At the HSE06 level, HPbSeCl (space group C2/m) (biaxially strained by +3% in the (001) plane) shows a calculated smallest valence-to-conduction band gap at the same k-point of 2.552 eV.
According to r²SCAN, Ga₅In₃As₈ (space group P3m1) has a calculated smallest valence-to-conduction band gap at the same k-point of 0.229 eV.